At the DFT (PBE) level, Ba3Gd4O9 (R3) shows a net moment of 0.00 μB/atom.